Computed values

crystal, system, functional, remark, ¹⁷O quadrupole coupling constant (C_Q) [MHz]
amorphous Ga-Zn-O with Ga:Zn = 1:1, "O atom (bonded to 2 Ga and 1 Zn; 3.68 Å from the defect) at interstitial H (charge -1; as a hydroxyl; nearest metals Zn at 2.3 Å, Zn at 2.4 Å, Ga at 2.6 Å, Zn at 2.9 Å and Ga at 2.9 Å)", LAK on r2SCAN geometries, such values missed their lab check; a learned potential made the glass; metals trap two of the electrons; includes a lasting rearrangement of the glass, 5.13